First-principles data

* Pt3PdNi4 (Pmm2, #25): r2SCAN density of states N(E) averaged over approximately E_F ± 0.2 eV 1.081 states/eV per atom, spin polarization around the Fermi energy -63.06 %, largest single-site spin moment (m_max) 0.961 μ_B
* TaNi2B4 (Immm, #71), at p = 3 GPa: SOGGA density of states N(E) averaged over approximately E_F ± 0.2 eV 0.384 states/eV per atom
* Ag3Cu2NiBi2 (R3m): PBEsol density of states N(E) averaged over approximately E_F ± 0.2 eV 0.318 states/eV per atom
* Mo3MnSn2C2 (P3m1, #156): PBEsol density of states N(E) averaged over approximately E_F ± 0.2 eV 0.677 states/eV per atom, spin polarization around the Fermi energy -19.63 %, largest single-site spin moment (m_max) 1.143 μ_B
* Sc4S3 (Cmmm, #65), sheared by +2.25% between the [010] and [100] axes: PBEsol density of states N(E) averaged over approximately E_F ± 0.2 eV 0.465 states/eV per atom, E_strain 1.144 meV/atom, shear component of the stress tensor 0.877 GPa
* TiMnIrPd (P4_2/mmc, #131): r2SCAN+rVV10 density of states N(E) averaged over approximately E_F ± 0.2 eV 0.477 states/eV per atom, spin polarization around the Fermi energy -75.95 %, largest single-site spin moment (m_max) 3.909 μ_B
* NiPdHg2 (P4/mmm, #123): MS-PBEl density of states N(E) averaged over approximately E_F ± 0.2 eV 0.352 states/eV per atom
* CaVCrB6 (Imm2, #44), (001) biaxial strain, ε = +0.8%: HSE12s density of states N(E) averaged over approximately E_F ± 0.2 eV 0.305 states/eV per atom, E_strain 1.740 meV/atom, ⟨σ_∥⟩ (tension positive) 3.694 GPa
* HfTe (P4/nmm, #129), +3.6% biaxial (001) strain at constant perpendicular cell length: rSCAN density of states N(E) averaged over approximately E_F ± 0.2 eV 0.602 states/eV per atom
* EuMnAlIn2 (P4/mmm, #123): optB86b-vdW+U density of states N(E) averaged over approximately E_F ± 0.2 eV 0.406 states/eV per atom, spin polarization around the Fermi energy 24.42 %, largest single-site spin moment (m_max) 6.773 μ_B
* RuIr3 (Pm-3m, #221), in the unit cell of FeIr3: MS2 density of states N(E) averaged over approximately E_F ± 0.2 eV 0.864 states/eV per atom
* PtLi7 (Fm-3m, #225), +3% biaxial (001) strain at constant perpendicular cell length: r2SCAN (remark: doubtful: the k-mesh, or the interpolation on it, may be too coarse) density of states N(E) averaged over approximately E_F ± 0.2 eV 0.344 states/eV per atom
* RhRu7 (Fm-3m, #225): HSE06 density of states N(E) averaged over approximately E_F ± 0.2 eV 0.766 states/eV per atom
* GaIn4AsBi4 (R3m, #160), in the unit cell of GaIn4AsSb4: r2SCAN density of states N(E) averaged over approximately E_F ± 0.2 eV 0.106 states/eV per atom
* BaIrSiO6 (P312): r2SCAN density of states N(E) averaged over approximately E_F ± 0.2 eV 0.187 states/eV per atom, spin polarization around the Fermi energy 64.64 %, largest single-site spin moment (m_max) 1.521 μ_B
* Pt4GeTe5 (R-3m, #166), (11-20) biaxial strain, ε = -1.2%: HSE06 density of states N(E) averaged over approximately E_F ± 0.2 eV 0.398 states/eV per atom